First-principles data

At the LDA level, ScIn₂GaO₆ in R3, no. 146 shows a theoretical Eg (direct) of 2.724 eV.